Calculated properties

monoclinic ZrO₂ in P2₁/c, monoclinic, substitutional Li on the Zr site, charge-state-specific ground-state geometry | r2SCAN meta-GGA (remark: not checked against measurements) | relaxation volume (charge -1, Fermi level at the valence band top) 3.2 Å³ | relaxation volume (charge -1, Fermi level at the conduction band bottom) 3.1 Å³ | slope of the formation energy with tensile biaxial strain in the (001) plane (charge -1, Fermi level at the valence band top) -4 meV/% | slope of the formation energy with tensile strain under uniaxial stress along [100] (charge -1, Fermi level at the valence band top) -98 meV/%
bare RuAl(110), etch step CCl4(g) → CCl3 (on 1 Ru) + Cl (on 1 Ru), where the CCl3 is held only through its Cl, with no bond from its C to the surface (CCl4 breaking its C-Cl bond), 1.00 nm² cell | transition-state theory on r²SCAN+rVV10 (remark: not checked against measurements; r2SCAN+rVV10's magnetism here may be an artefact) | log10 of the rate constant of crossing the barrier in s⁻¹ (from the adsorbed state, 25 °C) 10.6 | log10 of the rate constant of crossing the barrier in s⁻¹ (from the adsorbed state, 250 °C) 11.8
hexafluorobutadiene adsorbed on bare cubic TaN(100), distorted, coverage 0.65 per nm², reacted: split into C4F2 (on N and Ta) and 4 × F (on Ta), 4 C-F bonds opened | vdW-DF2 (remark: the same calculation in r2SCAN+rVV10 missed its lab check; the product may have another structure in this method; the thin slab distorts; the surface is metastable, as it has a lower form; other products may be lower) | reactive adsorption energy from the gas (negative if exothermic) -11.62 eV
C on O's site in a stack of monoclinic ZrO₂(010) between TiN(001) electrodes with 5.5 more O per nm², d = 0.8 Å from the electrode's outermost plane, interface 1, 1 Ti + 2 Zr coordination, 9.2×10¹³ cm^-2 | r2SCAN meta-GGA (remark: one site in one model; the defect moves or rebonds away from this site; includes another atom's leaving its site) | number of Bader electrons that the electrode gains from the defect 0.79 | length of the C atom's shortest bond, to N 1.34 Å | Bader charge of the C atom -0.36 e